First-principles data

With r2SCAN with half a core hole, we obtain for an O atom (of a hydroxyl; neighbours Zn at 2.05 Å (which has 4 O), In at 2.20 Å (6 O), In at 2.50 Å (6 O); H at 0.970 Å; 0.97 Å from the defect) at interstitial H (charge +1; as a hydroxyl; nearest metals Zn at 2.4 Å, In at 2.5 Å, Zn at 2.7 Å, In at 2.7 Å and Ga at 3.0 Å) in amorphous multicomponent oxide with In, Ga and Zn cations in a mole ratio of 2:1:3 (broadening = 1 eV, energy calibrated to expt. ZnO peak) (remark: such values missed their lab check; a learned potential made the glass; includes a lasting rearrangement of the glass) an O K-edge onset energy (σ = 0.25 Mb) of 533.33 eV, an O K-edge XAS intensity-weighted average energy (IWAE, 528–548 eV) of 539.70 eV, an O K-edge XANES peak energy (peak 1 of 3) of 536.2 eV, an energy of the 2nd of 3 maxima in the oxygen K-edge X-ray absorption spectrum of 537.5 eV and an O K-edge XANES peak position (peak 3 of 3) of 539.5 eV.

Calculations on the C-Te pair (C_Si–Te_Si) in Si (lowest formation energy configuration for each q) with hybrid DFT (HSE06) yield a lowest principal elastic dipole moment at charge 0 (positive sign: defect expands the lattice) of -11.1 eV, an intermediate principal elastic dipole component, charge 0 (sign convention: positive = expansive) of -11.1 eV and a maximum eigenvalue of the elastic dipole tensor Pij for q = 0 (positive = expansive) of 8.4 eV.

With optB88-vdW//rev-vdW-DF2, we obtain for the reaction MoO2Br2* + H* → MoO2Br* + HBr* on Mo/Si-terminated tetragonal MoSi2(110) (remark: the same calculation in rev-vdW-DF2 missed its lab check; the saddle is mainly another motion than the bond's breaking) a ΔE‡ from the separately adsorbed reactants of 1.55 eV.

With ωB97M-V/SMD//B3LYP-D4, we obtain for the second intermediate in the aqueous oxidation of the Si-H bond of SiF3-H by peracetic acid with HF (3 further explicit waters, etchant at 1 mol/L, its parts already together, multistep oxidation; at this point: adduct) a Si-H WBO (bond to leaving group) of 0.76, a partial charge on the central Si from IAO population analysis of 1.74 e, a charge of the departing H atom in the intrinsic atomic orbital basis of -0.30 e and a Wiberg index of the Si–O bond just formed of 0.40.

Calculations on an unsupported orthorhombic TiO₂(001) film (α-PbO₂ type, Pbcn, 6 cation layers) (Miller indices referred to a 4.5 × 5.5 × 4.9 Å cell, 2×1 surface cell, 3 H₂O adsorbed per 50 Å² cell on each surface) with r2SCAN on r2SCAN+rVV10 geometries (remark: the same calculation in r2SCAN+rVV10 missed its lab check) yield a specific surface energy (mean of both faces, relative to the crystal and free H2O at 0 K) of 0.1 J/m^2 and a reaction energy per H₂O taken up by the bare film (negative if exothermic) of -1.295 eV.

With hybrid DFT (HSE06), we obtain for substitutional Ru on the Sn site in O₄SnZn₂ (P4₁22, no. 91) (Δμi = 0 for all elements, relative to the elemental phases) (remark: a hybrid suits this metal reservoir poorly; not checked against measurements) a ΔHf (EF = E_VBM + Eg/2) of 1.97 eV, a preferred defect charge q with the electron chemical potential at mid-gap of 1 e, a ΔEf(q = +1) with the Fermi energy at the VBM of 0.32 eV, a ΔEf(q = 0) with the Fermi energy at the VBM of 2.04 eV and a ΔEf(q = -1) with the Fermi energy at the VBM of 5.11 eV.

Calculations on the Ge-Zn pair (Ge_Al–Zn_Al) in AlN (net charge 0 e) with DFT (r2SCAN) yield a QTAIM charge of a single N atom 3.4 Å away from the defect centre of -2.25 e, an Al Bader charge averaged over 2 atoms located 3.4 Å from the center of the defect of 2.41 e, an Al Bader charge averaged over 4 atoms located 4.1 Å from the center of the defect of 2.41 e and a QTAIM charge of a single Al atom 4.6 Å away from the defect centre of 2.41 e.

Calculations on aqueous-phase scission of the indium–phosphorus bond in In(OH)₂(H₂O)-PH₂ (a molecular model for InP) by HF (4 additional explicit water molecules, 1 M etchant, pathway in which the metal first binds the incoming group) with r2SCAN-D4/SMD//B3LYP-D4 (remark: this method missed its lab check; the change with temperature is unreliable; the metal has fewer neighbors than in many solids, so may react far more easily than its film; the metal may hold too few waters; ωB97M-V's barriers on metals are below measured ones) yield a lg(k/s⁻¹) per bond from Eyring theory at 80 °C and c(etchant) = 1 mol/L of 2.3.

With harmonic transition-state theory on rev-vdW-DF2, we obtain for dissociation of adsorbed AlH₂(CH₃) into adsorbed AlH₂ and CH₃ on Al/Cu-terminated η2-CuAl(001) (axis setting b < c < a) (remark: this method missed its lab check on barriers) a 200 °C forward rate constant, log10(k/s⁻¹) of 4.1, a 300 °C forward rate constant, log10(k/s⁻¹) of 5.5, a 400 °C forward rate constant, log10(k/s⁻¹) of 6.5, a log10 of the site-normalized backward rate constant in s⁻¹ at unit coverages, 300 °C of 6.6 and a log₁₀ of the surface reaction probability per collision from the gas phase at 300 °C of 0.0.

Calculations on the reaction (CH3)3CNH2* → CH3C(CH2)(CH3)NH2* + H* on Ir(111) precovered with 3.1 acac per nm² (1.61 nm² cell, acac: acetylacetonate) with optB88-vdW//rev-vdW-DF2 (remark: the same calculation in rev-vdW-DF2 missed its lab check on clean surfaces' barriers; the layer has a lower arrangement that the search missed; the layer rearranges into a higher form than its reference, and a lower one may exist; the search may have missed a lower arrangement of the layer; any barrier to entering the layer is left out) yield a TS energy vs. gas-phase reactant of 0.34 eV.

With HSE06 (partly with r2SCAN force constants) + T-matrix and Boltzmann transport, we obtain for the Fe interstitial in SeZn (defect charge +1, spin moment 3 μB, phonon-electron scattering not included) (remark: the same calculation in r2SCAN missed its lab check on dopants that give free carriers; the defect's scattering is probably a little low; leaves out scattering by the defect's spin or reorientation) a defect concentration for a 10% reduction in lattice thermal conductivity at 300 K of 3.5e+19 per cm³ and a defect concentration for a 50% reduction in lattice thermal conductivity at 300 K of 5.6e+20 per cm³.

Calculations on an In atom (neighbours O at 2.12, 2.12, 2.15, 2.20, 2.23 and 2.38 Å; nearest metal Ga at 3.07 Å; 2.59 Å from the defect) at interstitial H (charge +1; as a hydroxyl; nearest metals Ga at 2.4 Å, Ga at 2.5 Å, In at 2.6 Å, Ga at 2.9 Å and In at 3.3 Å) in amorphous InGaO_x (In/Ga = 1/2) with DFT (r2SCAN) (remark: not checked against measurements; a learned potential made the glass; includes a lasting rearrangement of the glass; without the cell's charged background, about 0.2 eV higher per unit of positive charge; with the core hole its sign may differ) yield an initial-state chemical shift of the In 1s binding energy from its mean in the defect-free film of -0.24 eV and a change in the atom's initial-state In 1s binding energy on introducing the defect of -0.76 eV.

With rev-vdW-DF2, we obtain for the band of the twist of NH2 bonded to Hf and Si (mixed with the rock of NH2 bonded to Hf and Si; the lower in wavenumber of 2 such; one mode per cell) at the reacting site after the step N-HfCl2(NH2)* + NH3 → N-HfCl(NH2)2* + HCl (earlier: HfCl4 binds at N-H and loses Cl as HCl, then NH3 replaces the grafted group's Cl with NH2, releasing HCl) on (0001) face of beta-Si₃N₄ carrying 6.0 NH₂ sites and 6.0 NH sites per nm² (A_cell = 1.5 nm²) (remark: not checked against measurements; the product may have lower forms) an IR band intensity per simulation cell (electric field along the surface normal) of 0.0 km/mol.

Calculations on O at an interstitial site in amorphous In-Ga-Zn oxide (In:Ga:Zn = 3:1:1 at. ratio) (site whose q = 0 optimized structure is a peroxide, cation distances 1.99 Å (Zn) and 2.18 Å (In) for one O, 2.15, 2.24 and 2.64 Å (all In) for the other, n-type limit with EF at the CBM, ½O₂ reservoir) with DFT (r2SCAN) (remark: a learned potential made the glass; not checked against measurements, and a related check on crystals missed; one site in one model; includes a lasting rearrangement of the glass) yield a defect formation energy, q = -2 of -0.33 eV.

Calculations on a polar Pca2_1 Hf₀.₅Zr₀.₅O₂(001) slab between the Ti faces of two TiN(111) electrodes shorted together (8 cation layers, ordered alloy, rock-salt TiN pseudomorphic to the film, abrupt, single domain, P = 0 for cubic fluorite, 1/6 O vacancy per outermost top-interface cation, P pointing away from the top interface) with LDA on r2SCAN+rVV10 geometries (remark: the same calculation in HSE06 missed its lab check; the film became distorted at an interface) yield an electron barrier height for polarization directed away from the interface of 0.72 eV and an electron injection barrier at the electrode to which the polarization points of 0.29 eV.

Calculations on the reaction SiH2Cl2* → SiH2Cl* + Cl* on Si-terminated MnP-type RhSi(011) (axes b < a < c) precovered with 4.4 CH2CHCH2 per nm² (1.58 nm² cell) with rev-vdW-DF2 (remark: this method missed its lab check on clean surfaces' barriers; the barrier may be too high, as the path starts above the reactants' lowest state; the layer rearranges into a higher form than its reference, and a lower one may exist) yield an activation energy from the adsorbed reactant of 2.44 eV and a TS energy vs. gas-phase reactant of 2.08 eV.

Calculations on N on O's site in ZrSiO4 (I41/amd) (charge +3, spin 1, about C1 symmetry, nucleus: Zr with 8 O at 2.02 to 2.71 Å, 3.68 Å from the atom with the most spin) with DD-PBE0 on HSE06 geometries (remark: this charge is never the stable one; a lower, rearranged state exists; the isotropic part lacks core polarization) yield a ⁹¹Zr anisotropic hyperfine coupling constant b (A∥ = a + 2b) of -0.57 MHz.

With RPBE//r2SCAN+rVV10, we obtain for the etch step HBr(g) → Br (on 1 Al) + H (on 1 O), with the surface's O-Al and O-Al parted (HBr splitting its H-Br bond, starting over Al and O) on amorphous Al₂O₃ surface with 7.2 fluorine atoms per square nanometer (1.11 nm² slab model) (remark: not checked against measurements; a surface atom is also pulled from its site; one patch of a glass that a learned potential made; the surface is metastable, as it has a lower form) a reaction energy ΔEr (product relative to isolated reactants) of -0.95 eV.

With DFT (r2SCAN), we obtain for an O atom (bonded to 1 In, 1 Ga and 1 Zn; 3.30 Å from the defect) at an O vacancy (charge 0; the missing O was bonded to 1 In, 1 Ga and 1 Zn; nearest metals In at 1.8 Å, Ga at 2.5 Å, Zn at 2.6 Å, Zn at 2.7 Å and In at 3.3 Å) in amorphous multicomponent oxide with In, Ga and Zn cations in a mole ratio of 3:2:1 (remark: such values missed their lab check; a learned potential made the glass; it may ionize in a larger cell) a ¹⁷O NMR quadrupolar coupling parameter C_Q of 4.47 MHz and an electric-field-gradient (EFG) asymmetry η of 0.69.

Calculations on the reaction Hf(N(CH3)2)(NH3)(Cp)* → Hf(N(CH3)2)(NH2)(Cp)* + H* on Hf/N-terminated HfN(100) with harmonic transition-state theory on rev-vdW-DF2 (remark: this method missed its lab check on barriers; the barrier may be too low, as DFT didn't follow the whole path) yield a 200 °C forward rate constant, log10(k/s⁻¹) of 9.0, a 300 °C forward rate constant, log10(k/s⁻¹) of 9.7, a 400 °C forward rate constant, log10(k/s⁻¹) of 10.3 and a log10 of the site-normalized backward rate constant in s⁻¹ at unit coverages, 300 °C of -7.3.

With HISS + transition-state theory with a kT/h prefactor, we obtain for a normal near-interface C-C bond in model 4 of the polar-face SiO₂/4H-SiC stack (1.1 Å into the 4H-SiC from interface 1, the Si face, (0001), of 4H-SiC against SiO2, total charge 0, reaction: C-C + H2S → C-SH + H-C) (remark: one path at one site in one model; an end point may not be fully relaxed; more than one step, with one saddle converged; not checked against measurements) a common logarithm of the forward rate coefficient in s⁻¹, with zero-point correction, at 125 °C of -29.0 and a common logarithm of the forward rate coefficient in s⁻¹, with zero-point correction, at 400 °C of -11.7.

Calculations on an ordered monolayer of the carboxylic acid C13H23F3O2 (R-COOH → RCOO* + H*, R = 12,12,12-trifluorododecyl, H* on a surface anion) on bare wurtzite ZnO(10-10) (2.98 molecules per nm², 1 per cell) with rev-vdW-DF2 (remark: this kind of calculation missed its lab check) yield a height of the monolayer's topmost atom above that of the uncoated surface, excluding hydrogen atoms of 12.1 angstrom.

With DD-r2SCAN, we obtain for the Zr-Zr pair (Zr_Hf–Zr_Hf) in m-HfO₂ (total spin moment of 0 μB in the 0 charge state and 1 μB in the -1 charge state) (remark: such values missed their lab check) a structural relaxation energy of the q = 0 state from the atomic positions of the q = -1 state of 1.00 eV, a dimensionless Huang–Rhys coupling constant S for the defect relaxing in charge state 0 from its charge -1 geometry of 23, an effective mode energy in charge state 0, one-dimensional 0/-1 configuration coordinate of 37 meV and an effective mode energy in charge state -1, one-dimensional 0/-1 configuration coordinate of 34 meV.

Calculations on transport of a substitutional Ti atom with an accompanying vacancy on the Rh sublattice along the Σ3 (111)[1-10] symmetric tilt grain boundary of CsCl-prototype RhAl with RPBE (remark: not checked against measurements; a path might leave an antisite behind; not relaxed in its magnetic state) yield a migration barrier along [1-10] of 2.12 eV, a migration barrier along [11-2] of 2.12 eV, a migration barrier along the easiest direction, referenced to bulk of -1.29 eV and a migration barrier in the easiest direction minus the bulk's, plus the segregation energy of -2.86 eV.